r2SCAN+rVV10 with HSE06 band edges predicts that R-3m NaRhO2(10-14) on I-42d CdGeAs2(101), fit 2 has a valence-band edge of NaRhO$_2$ above that of CdGeAs$_2$ of -0.514 eV and a conduction-band edge of NaRhO$_2$ above that of CdGeAs$_2$ of 2.28 eV.
r2SCAN+rVV10 with HSE06 band edges gives cubic ZnS(100)/rhombohedral CdCN$_2$(01-12) a valence-band edge of ZnS above that of CdCN$_2$ of 0.265 eV and a conduction-band edge of ZnS above that of CdCN$_2$ of 0.0715 eV.
r2SCAN+rVV10 with HSE06 band edges predicts that tetragonal ZrO$_2$(100)/cubic InAs(110) has a valence-band edge of ZrO$_2$ above that of InAs of -3.29 eV and a conduction-band edge of ZrO$_2$ above that of InAs of 2.11 eV.
r2SCAN+rVV10 with HSE06 band edges gives Pnma Sr3SiO(001) on Fd-3m Ge(110), fit 2 a valence-band edge of Sr$_3$SiO above that of Ge of 0.0840 eV and a conduction-band edge of Sr$_3$SiO above that of Ge of 0.0962 eV.